{"compound": "WC-type tantalum carbide", "method": "r2SCAN", "theoretical density [g/cm³]": 13.86, "atomization energy per atom [eV/atom]": 8.05, "DOS at the Fermi level [per eV per atom]": 0.379, "experimental value": "TaC (Fm-3m): density 14.3 g/cm³ (298 K), cohesive energy 391 kcal/mol"}
{"compound": "MgInSb", "space_group": "F-43m", "method": "r2SCAN", "theoretical density [g/cm³]": 5.17, "atomization energy per atom [eV/atom]": 2.37}
{"compound": "Zn7Al", "space_group": "Fm-3m", "method": "r2SCAN", "theoretical density [g/cm³]": 6.87, "energy relative to the most stable decomposition products [meV atom⁻¹]": 29, "atomization energy per atom [eV/atom]": 1.70, "DOS at the Fermi level [per eV per atom]": 0.29}
{"compound": "TlGa2Cl7", "space_group": "C2", "method": "r2SCAN", "theoretical density [g/cm³]": 3.19, "energy relative to the most stable decomposition products [meV atom⁻¹]": -2, "atomization energy per atom [eV/atom]": 3.03}
{"compound": "SrSn2Bi2", "space_group": "P-3m1", "method": "r2SCAN", "theoretical density [g/cm³]": 6.68, "energy relative to the most stable decomposition products [meV atom⁻¹]": 119, "atomization energy per atom [eV/atom]": 2.88, "DOS at the Fermi level [per eV per atom]": 0.06}
{"compound": "NbGeAs", "space_group": "P4/nmm", "method": "r2SCAN+rVV10", "theoretical density [g/cm³]": 7.88, "energy relative to the most stable decomposition products [meV atom⁻¹]": 3, "atomization energy per atom [eV/atom]": 5.17, "DOS at the Fermi level [per eV per atom]": 0.30}
{"compound": "Cd2SbI", "space_group": "I-42d", "method": "r2SCAN+rVV10", "theoretical density [g/cm³]": 5.30, "energy relative to the most stable decomposition products [meV atom⁻¹]": 48, "atomization energy per atom [eV/atom]": 1.99}
{"compound": "Nb2BAs", "space_group": "P-6m2", "method": "r2SCAN", "theoretical density [g/cm³]": 7.21, "atomization energy per atom [eV/atom]": 5.84, "DOS at the Fermi level [per eV per atom]": 0.552}